First-principles data

Crystal  Theory  Remark  Result
P4/nmm Bi2OS2(001) on Ibam SiSe2(110)  r2SCAN+rVV10  -  work of separation 0.199 J/m²; shortest distance across 3.60 Å; interface dipole 0.0918 eV
lead selenide (100) (Fm-3m)/strontium selenide (100) (Fm-3m)  r2SCAN+rVV10  -  work of separation 0.862 J/m²; shortest distance across 3.08 Å; interface dipole 0.955 eV
NiAl(110) on Ti-ended Ti2GaC(0001) (211 MAX structure)  r2SCAN+rVV10  -  work of separation 4.19 J/m²; work of adhesion (at most twice the metal's surface energy) 4.00 J/m²; contact angle 0 degrees; spacing 2.27 Å
platinum(111) (Fm-3m)/tin selenide (100) (Pnma)  r2SCAN+rVV10  this method failed a lab check: work of separation  work of separation 1.58 J/m²